Calculated properties

## AuAsTe (Cm)
r2SCAN+rVV10 results
intensity reflection coefficient at 450 nm: 55 %
intensity reflection coefficient at 550 nm: 55 %
intensity reflection coefficient at 633 nm: 61 %
intensity reflection coefficient at 650 nm: 62 %

## PdCuAu5 (Cmmm)
DFT (r2SCAN) results
intensity reflection coefficient at 450 nm: 53 %
intensity reflection coefficient at 550 nm: 60 %
intensity reflection coefficient at 633 nm: 63 %
intensity reflection coefficient at 650 nm: 64 %

## TiNbSe4 (P2/m)
r2SCAN+rVV10 results
intensity reflection coefficient at 450 nm: 26 %
intensity reflection coefficient at 550 nm: 31 %
intensity reflection coefficient at 633 nm: 43 %
intensity reflection coefficient at 650 nm: 44 %

## Zn2Ga6Sn (C2/m)
DFT (r2SCAN) results
intensity reflection coefficient at 450 nm: 83 %
intensity reflection coefficient at 550 nm: 82 %
intensity reflection coefficient at 633 nm: 83 %
intensity reflection coefficient at 650 nm: 83 %

## Y2CuSe (Cmcm)
DFT (r2SCAN) results
intensity reflection coefficient at 450 nm: 26 %
intensity reflection coefficient at 550 nm: 43 %
intensity reflection coefficient at 633 nm: 54 %
intensity reflection coefficient at 650 nm: 56 %

## BaAu2BiSb (P4/nmm)
r2SCAN+rVV10 results
intensity reflection coefficient at 450 nm: 49 %
intensity reflection coefficient at 550 nm: 50 %
intensity reflection coefficient at 633 nm: 50 %
intensity reflection coefficient at 650 nm: 50 %

## RhCuGa6 (Cmmm)
DFT (r2SCAN) results
intensity reflection coefficient at 450 nm: 60 %
intensity reflection coefficient at 550 nm: 58 %
intensity reflection coefficient at 633 nm: 66 %
intensity reflection coefficient at 650 nm: 67 %

## BaPd2SbP (I4/mmm)
DFT (r2SCAN) results
intensity reflection coefficient at 450 nm: 36 %
intensity reflection coefficient at 550 nm: 39 %
intensity reflection coefficient at 633 nm: 41 %
intensity reflection coefficient at 650 nm: 42 %

## La3Pd2ZnIn3 (P-62m)
DFT (r2SCAN) results
intensity reflection coefficient at 450 nm: 49 %
intensity reflection coefficient at 550 nm: 57 %
intensity reflection coefficient at 633 nm: 58 %
intensity reflection coefficient at 650 nm: 59 %

## Sr2AgGe (Fm-3m)
DFT (r2SCAN) results
intensity reflection coefficient at 450 nm: 56 %
intensity reflection coefficient at 550 nm: 49 %
intensity reflection coefficient at 633 nm: 50 %
intensity reflection coefficient at 650 nm: 51 %

## Zr10RhSnSb4 (I422)
DFT (r2SCAN) results
intensity reflection coefficient at 450 nm: 41 %
intensity reflection coefficient at 550 nm: 45 %
intensity reflection coefficient at 633 nm: 52 %
intensity reflection coefficient at 650 nm: 53 %

## Sr4SbAs2 (I-42d)
r2SCAN+rVV10 results
intensity reflection coefficient at 450 nm: 38 %
intensity reflection coefficient at 550 nm: 25 %
intensity reflection coefficient at 633 nm: 18 %
intensity reflection coefficient at 650 nm: 17 %

## CePdSn (Pnma)
DFT (r2SCAN) results
intensity reflection coefficient at 450 nm: 41 %
intensity reflection coefficient at 550 nm: 48 %
intensity reflection coefficient at 633 nm: 50 %
intensity reflection coefficient at 650 nm: 49 %

## La2AgGa7 (P4mm)
DFT (r2SCAN) results
intensity reflection coefficient at 450 nm: 61 %
intensity reflection coefficient at 550 nm: 60 %
intensity reflection coefficient at 633 nm: 62 %
intensity reflection coefficient at 650 nm: 62 %

## BaSrZn2Si2 (P-3m1)
DFT (r2SCAN) results
intensity reflection coefficient at 450 nm: 33 %
intensity reflection coefficient at 550 nm: 43 %
intensity reflection coefficient at 633 nm: 44 %
intensity reflection coefficient at 650 nm: 46 %

## RhTi2Se4 (C2/m)
DFT (r2SCAN) results
intensity reflection coefficient at 450 nm: 39 %
intensity reflection coefficient at 550 nm: 38 %
intensity reflection coefficient at 633 nm: 46 %
intensity reflection coefficient at 650 nm: 47 %